Q: What does r²SCAN give for MgFe2NiC (space group No. 123)?
A: The N(EF) is 0.39 per eV per atom.

Q: What does r²SCAN give for Cu3SiSeS3 (space group Cm)?
A: The N(EF) is 0.78 per eV per atom.

Q: What does r²SCAN give for La5CoGe2 (space group No. 55)?
A: The N(EF) is 0.57 per eV per atom.

Task: estimate the r²SCAN+rVV10 result for La4Cu3Bi8 (space group No. 115).
Answer: N(EF) 0.37 per eV per atom

Q: What does r²SCAN give for BaCaAu2In (space group No. 119)?
A: The N(EF) is 0.55 per eV per atom.

Q: What does r²SCAN give for Y2Hf4Al3N3 (space group C2/c)?
A: The N(EF) is 0.38 per eV per atom.

Q: What does r²SCAN give for V4AlSnC2 (space group P-6m2)?
A: The N(EF) is 0.51 per eV per atom.

Q: What does r²SCAN give for Hf2TiS4 (space group No. 12)?
A: The N(EF) is 0.35 per eV per atom.